| Crystal | Symmetry | Case | Functional | Remark | Result |
|---|---|---|---|---|---|
| pseudobrookite-type Al2TiO5 | - | - | SCAN+rVV10 | - | hole mass (harmonic mean over directions) 1.046 m_e |
| Rb2ScSbSe4 | P2/m | - | vdW-DF-cx | doubtful | hole mass (harmonic mean over directions) 0.482 m_e |
| NaZnF3 | R3c, #161 | - | r2SCAN meta-GGA | doubtful | hole mass (harmonic mean over directions) 1.639 m_e |
| GeTe2 | P41212, #92 | - | mBJ | - | hole mass (harmonic mean over directions) 0.620 m_e |
| LiCdBN2 | I-4m2, #119 | in the LiMgBN2 lattice | TASK | - | hole mass (harmonic mean over directions) 0.842 m_e |
| RbCdCl2Br | P4/mmm, #123 | [001] axis strained uniaxially by +1% | r2SCAN meta-GGA | doubtful | hole mass (harmonic mean over directions) 0.583 m_e |
| KLi3H4Se4 | P2, #3 | - | DFT-LDA | - | hole mass (harmonic mean over directions) 1.013 m_e |
| LiInTe2 | I-42d, #122 | in the LiGaTe2 lattice | DFT (PBEsol) | - | hole mass (harmonic mean over directions) 0.321 m_e |
| Rb2Ag2ZrSe4 | C222, #21 | under an applied pressure of 1 GPa | DFT (PBEsol) | - | hole mass (harmonic mean over directions) 0.875 m_e; median energy of the optical transitions 4.723 eV |
| C6H6N2O4S | Cc, #9 | under an applied pressure of 4.5 GPa | r2SCAN+D3(BJ) | doubtful | hole mass (harmonic mean over directions) 2.120 m_e |
| PbZnSe2 | I-42d, #122 | - | r2SCAN meta-GGA | doubtful: it relaxed to a cell whose proportions differ from the given one's by over 8% | hole mass (harmonic mean over directions) 0.838 m_e |
| ZrMoWO8 | Cm, #8 | [010] axis strained uniaxially by -0.75% | HSE06 hybrid DFT | doubtful | hole mass (harmonic mean over directions) 1.898 m_e |
| BaAl4O7 | C2/c, #15 | +3.6% axial strain along [001] at fixed cross-section | DFT (PBEsol) | doubtful | hole mass (harmonic mean over directions) 1.977 m_e |
| Bi3SbO2S4 | Cm, #8 | - | r2SCAN meta-GGA | doubtful | hole mass (harmonic mean over directions) 2.011 m_e |
| Si2H7NS | Cc, #9 | +1.5% isotropic strain within the (001) plane | TASK | doubtful | hole mass (harmonic mean over directions) 2.026 m_e |
| CdGaSbS | R3m, #160 | - | r2SCAN meta-GGA | - | hole mass (harmonic mean over directions) 0.125 m_e |